Calculated properties

HSE12s predicts that Hf substituting for Sc in ScMnAsO (P4/nmm) (1 in 8) (remark: doubtful) has a total spin moment per cell of 34.97 μ_B.
r2SCAN gives a Cd substitutional on In (site 3 of 3) in orthorhombic InAlPSb (Pmm2) (1 in 6) (remark: doubtful) a total spin moment per cell of 0.320 μ_B and a maximum spin magnetic moment on a single atom of 0.058 μ_B.
HSE06 predicts that a Re substitutional on Pb in galena (lead monosulfide) (1 in 16) (remark: doubtful) has a total spin moment per cell of 4.98 μ_B.
WC predicts that an As substitutional on Se (site 2 of 3) in triclinic ordered BaSe$_{1.5}$S$_{0.5}$ (P1) (1 in 18) has a total spin moment per cell of 1 μ_B and a maximum spin magnetic moment on a single atom of 0.414 μ_B.
mBEEF predicts that a neutral Zn vacancy defect (site 5 of 7) in monoclinic ordered Mg$_{0.125}$Zn$_{0.875}$O (Cm) (32-atom cell) (remark: doubtful: the moment doesn't fit the electron count, so bands are partly filled on this k-mesh) has a total spin moment per cell of 1.811 μ_B and a maximum spin magnetic moment on a single atom of 0.431 μ_B.
BLYP gives Li substituting for Si in β-Y2Si2O7 (C2/m) (1 in 6) a total spin moment per cell of 3 μ_B and a maximum spin magnetic moment on a single atom of 0.626 μ_B.
HSE06 predicts that a Cl substitutional on O (4-fold site) in rhombohedral TiTa$_{3}$O$_{6}$ (R$\bar{3}$) (1 in 24) has a total spin moment per cell of 1 μ_B and a maximum spin magnetic moment on a single atom of 0.582 μ_B.
r²SCAN+rVV10 gives a Cd substitutional on In in monoclinic In$_{2}$GeSiO$_{7}$ (Cm) (1 in 6) a total spin moment per cell of 1 μ_B and a maximum spin magnetic moment on a single atom of 0.167 μ_B.
r2SCAN predicts that an Y substitutional on Ti in geikielite (magnesium titanium trioxide) (1 in 8) has a total spin moment per cell of 1 μ_B and a maximum spin magnetic moment on a single atom of 0.125 μ_B.
optB88-vdW gives a neutral Sr vacancy defect in trigonal Na$_{2}$SrO$_{2}$ (P$\bar{3}$m1) (45-atom cell) a total spin moment per cell of 1.999 μ_B and a maximum spin magnetic moment on a single atom of 0.177 μ_B.
r2SCAN gives a H substitutional on O (4-fold site) in orthorhombic Zr$_{3}$GeO$_{8}$ (Fmm2) (1 in 16) a total spin moment per cell of 1 μ_B and a maximum spin magnetic moment on a single atom of 0.247 μ_B.
r2SCAN gives a neutral In vacancy defect in tetragonal Sc$_{2}$InN$_{3}$ (P4/mmm) (48-atom cell) (remark: doubtful) a total spin moment per cell of 0.165 μ_B and a maximum spin magnetic moment on a single atom of 0.040 μ_B.